First-principles data

V (Im-3m) | rev-vdW-DF2 (remark: has imaginary modes) | nearest-neighbour V-V distance 2.577 angstrom